Computed values

compound; symmetry; functional; magnetization M [Bohr magnetons per atom]
Mn3FeGe3; C2/m; r²SCAN; 1.70